First-principles data

crystal & symmetry & theory & result \\
\hline
FrNaH$_2$ & P4/nmm, no. 129 & r2SCAN shifted to the HSE06 gap & refractive index at 589 nm (across c) 1.81; refractive index at 589 nm (along c) 1.82 \\
CsInSnCl$_6$ & P312, no. 149 & r2SCAN+rVV10 & electron mass (in the ab plane) 1.6 m_e; electron mass (along c) 1.1 m_e \\
Sr8Ga3N8 & C2/m & r²SCAN & elastic constant (C11) 108 GPa; elastic constant (C12) 40.5 GPa; elastic constant (C13) 21.8 GPa; elastic constant (C22) 131 GPa; elastic constant (C23) 45.7 GPa; elastic constant (C33) 97.0 GPa \\
La$_3$Pt$_8$Al & R3m, no. 160 & r²SCAN & energy of formation -1.03 eV/atom \\
ScNiC$_2$ & P4/nmm, no. 129 & r²SCAN & elastic constant (C11) 323 GPa; elastic constant (C12) 149 GPa; elastic constant (C13) 102 GPa; elastic constant (C33) 423 GPa; elastic constant (C44) 70.5 GPa; elastic constant (C66) 152 GPa \\
Y3TiFe8 & R3m & r²SCAN & bulk modulus 112 GPa \\
BaLa$_2$(Te$_3$O$_8$)(TeO$_3$)$_2$ & C2/c, no. 15 & r²SCAN & energy above hull 0.0 meV/atom; cohesive energy 4.79 eV/atom; density 5.77 g/cm³; formation energy with spin-orbit coupling -2.003 eV/atom \\
BaRu$_2$Sn$_2$B & P4/mmm, no. 123 & r²SCAN & nearest neighbours (Ru–B) 2.15 Å; nearest neighbours (Ru–Sn) 2.70 Å; nearest neighbours (Ba–B) 3.34 Å \\
Ho$_5$Si$_3$B & P6$_3$/mcm, no. 193 & r²SCAN & interband ε2 (3 eV) 12; interband ε2 (5 eV) 9.1 \\
HfIn & C2/m, no. 12 & r²SCAN & energy of formation -0.20 eV/atom \\
ZnSnF$_4$ & P$\bar{1}$, no. 2 & HSE06 & calculated band gap 4.27 eV \\
Y$_2$Cu$_{12}$Al$_5$ & R$\bar{3}$m, no. 166 & r²SCAN & unscreened plasma energy of free electrons 4.17 eV; least unscreened plasma energy over polarisations 3.87 eV; lowest plasmon 14.55 eV; plasmonic quality −ε1/ε2 at 633 nm 0.93; sunlight absorbed by an opaque piece 30 %; daylight through a 10 nm film 35 % \\